Computed values

| Formula | Symmetry | Method | Theoretical onset above band gap [eV] | Onset of direct absorption at 10 per μm [eV] | Direct absorption at 589 nm [per μm] | Efficiency of an ideal solar cell 0.5 μm thick by direct absorption [%] |
|---|---|---|---|---|---|---|
| Mg2SnSiAs4 | I-4 | r2SCAN+rVV10 shifted to the HSE06 gap | 0.10 | 2.56 | 2.4 | 22.0 |
| tetragonal RbBa₄P₃O | I4/mcm | r2SCAN+rVV10 shifted to the HSE06 gap | 0.25 | 2.84 | 1.2 | 18.4 |
| monoclinic K₂Cd₂SeS₂ | C2/m | r2SCAN+rVV10 shifted to the HSE06 gap | 0.41 | 3.42 | 0.92 | 17.4 |
| monoclinic Na₃YSc₂Te₆ | C2/m | r2SCAN+rVV10 shifted to the HSE06 gap | 0.78 | 2.46 | 0.00 | 9.6 |
| SnTeS4 | P2/m | r2SCAN+rVV10 shifted to the HSE06 gap | 0.39 | 1.97 | 20 | 20.8 |
| triclinic KH₂S₄ | P1 | r2SCAN+rVV10 shifted to the HSE06 gap | 0.10 | 2.85 | 0.00 | 7.7 |
| NiVAsO6 | P-31c | r2SCAN+U shifted to the HSE06 gap | 0.26 | 2.97 | 0.00 | 6.5 |
| monoclinic CsK₂WF₆ | P2₁/c | r2SCAN+U shifted to the HSE06 gap | 2.62 | 7.85 | 0.00 | 0.4 |
| orthorhombic Sr₃MnN₃ | Cmcm | r2SCAN shifted to the HSE06 gap | 0.44 | 2.38 | 7.4 | 19.1 |
| Cs2Pb2UTe6 | C2/m | r2SCAN shifted to the HSE06 gap + SOC | 0.10 | 1.81 | 14 | 30.0 |
| Ca3NpN4 | I4/mmm | r2SCAN shifted to the HSE06 gap | 0.42 | 3.30 | 0.00 | 3.6 |
| triclinic C₃₀H₂₈CuN₈O₆S₂ | P1̄ | r2SCAN+rVV10 shifted to the HSE06 gap | 0.20 | 4.17 | 0.00 | 4.8 |